Calculated properties

With r²SCAN, we obtain for NaTa7W6Bi2 (P4/mmm) a volume per atom of 18.8 Å³/atom. Calculations on Sc2ZrTlP2S2 (P63/mmc) with r²SCAN yield a volume per atom of 20.8 Å³/atom. With r²SCAN, we obtain for GaPt₂Si (Pmn2₁) a volume per atom of 15.4 Å³/atom. Calculations on Y(BF4)3 (P63/m) with r²SCAN yield a volume per atom of 11.9 Å³/atom. With r²SCAN, we obtain for Ba₇Si₂₁N₃₂ (Pm) a volume per atom of 12.5 Å³/atom. With r²SCAN, we obtain for spinel CoNi₂S₄ a volume per atom of 15.3 Å³/atom. Calculations on MgTi4C2N3 (P3m1) with r²SCAN yield a volume per atom of 10.3 Å³/atom. With PBEsol, we obtain for Zr₂Ge (I4/mcm) a volume per atom of 19.4 Å³/atom.